First-principles data

defect chalcopyrite CdAl2S4 [I-4] / PBEsol / CBM effective mass: 0.26 m_0
lithium bismuth hafnium oxide LiBiHf2O6 [I-42m, tetragonal], at 4 GPa / PBE / CBM effective mass: 0.44 m_0